Computed values

SnW$_{3}$ (space group Pm$\bar{3}$n) / r²SCAN+SOC / formation energy 0.41 eV/atom